Calculated properties

formula, space group, functional, volume per atom [Å³/atom]
silver aluminum tin sulfide AgAlSnS4, I-4, r2SCAN+SOC, 24.2